First-principles data

At the DFT (r2SCAN) level, Zn2Ru3Nb2 in C2/m shows a 4d orbital population per Nb atom (occupied states) of 4.2, a centroid of the occupied Nb 4d PDOS (EF = 0) of -3.08 eV, a 4d orbital population per Ru atom (occupied states) of 7.4, a centroid of the occupied Ru 4d PDOS (EF = 0) of -2.66 eV, a 3d orbital population per Zn atom (occupied states) of 9.9 and a centroid of the occupied Zn 3d PDOS (EF = 0) of -7.33 eV. According to r²SCAN+rVV10, rock salt RbBr in Fm-3m has a 4p orbital population per Rb atom (occupied states) of 6.0, a mean energy of the filled rubidium 4p states measured from the valence band edge of -8.69 eV, a 4p orbital population per Br atom (occupied states) of 5.8 and a mean energy of the filled bromine 4p states measured from the valence band edge of -0.37 eV. At the DFT (r2SCAN) level, GaCaTlO4 in Cmcm shows a 4p orbital population per Ga atom (occupied states) of 0.8, a mean energy of the filled gallium 4p states measured from the valence band edge of -2.89 eV, a 2p orbital population per O atom (occupied states) of 5.0 and a mean energy of the filled oxygen 2p states measured from the valence band edge of -1.71 eV. According to r²SCAN+rVV10, NbSe3 in P21/m has a 4d orbital population per Nb atom (occupied states) of 4.0, a 4p orbital population per Se atom (occupied states) of 4.2 and a centroid of the occupied Se 4p PDOS (EF = 0) of -3.94 eV. At the r²SCAN+U level, ZnCoAs2O7 in P21/c shows a 3d orbital population per Zn atom (occupied states) of 9.9, a mean energy of the filled zinc 3d states measured from the valence band edge of -4.47 eV, a 3d orbital population per Co atom (occupied states) of 7.2, a mean energy of the filled cobalt 3d states measured from the valence band edge of -2.33 eV, a 4s orbital population per As atom (occupied states) of 0.5 and a mean energy of the filled arsenic 4s states measured from the valence band edge of -9.59 eV. According to DFT (r2SCAN), SnGaY4N in Cmcm has a 4d orbital population per Y atom (occupied states) of 1.8, a centroid of the occupied Y 4d PDOS (EF = 0) of -2.42 eV, a 4s orbital population per Ga atom (occupied states) of 1.2, a centroid of the occupied Ga 4s PDOS (EF = 0) of -6.14 eV, a 4p orbital population per Ga atom (occupied states) of 2.7 and a centroid of the occupied Ga 4p PDOS (EF = 0) of -1.39 eV. According to r²SCAN+rVV10, C15H10Cl2O2 in P-1 has a 2p orbital population per C atom (occupied states) of 2.7, a mean energy of the filled carbon 2p states measured from the valence band edge of -5.14 eV, a 1s orbital population per H atom (occupied states) of 0.7, a mean energy of the filled hydrogen 1s states measured from the valence band edge of -6.17 eV, a 2p orbital population per O atom (occupied states) of 4.7 and a mean energy of the filled oxygen 2p states measured from the valence band edge of -4.32 eV. According to DFT (r2SCAN), In4IrY in Cmcm has a 4d orbital population per Y atom (occupied states) of 2.0, a centroid of the occupied Y 4d PDOS (EF = 0) of -2.34 eV, a 5d orbital population per Ir atom (occupied states) of 8.2, a centroid of the occupied Ir 5d PDOS (EF = 0) of -2.56 eV, a 5s orbital population per In atom (occupied states) of 1.1 and a centroid of the occupied In 5s PDOS (EF = 0) of -5.83 eV. At the r²SCAN+rVV10 level, AlInTl2Te4 in C2 shows a 6s orbital population per Tl atom (occupied states) of 1.9, a mean energy of the filled thallium 6s states measured from the valence band edge of -4.71 eV, a 6p orbital population per Tl atom (occupied states) of 1.1, a 5s orbital population per In atom (occupied states) of 1.1, a mean energy of the filled indium 5s states measured from the valence band edge of -5.88 eV and a 5p orbital population per In atom (occupied states) of 1.7. At the DFT (r2SCAN) level, In2NbTi3 in Cmmm shows a 5p orbital population per In atom (occupied states) of 2.5 and a centroid of the occupied In 5p PDOS (EF = 0) of -2.67 eV. At the r²SCAN+rVV10 level, Bi2Pb4Te7 in R-3m shows a 6s orbital population per Pb atom (occupied states) of 1.9, a mean energy of the filled lead 6s states measured from the valence band edge of -7.67 eV, a 6p orbital population per Pb atom (occupied states) of 1.8, a 6s orbital population per Bi atom (occupied states) of 2.0, a mean energy of the filled bismuth 6s states measured from the valence band edge of -10.88 eV and a 6p orbital population per Bi atom (occupied states) of 2.6. At the DFT (r2SCAN) level, PtRh3 in Pm-3m shows a 4d orbital population per Rh atom (occupied states) of 8.2, a centroid of the occupied Rh 4d PDOS (EF = 0) of -2.99 eV, a 5d orbital population per Pt atom (occupied states) of 8.8 and a centroid of the occupied Pt 5d PDOS (EF = 0) of -4.12 eV.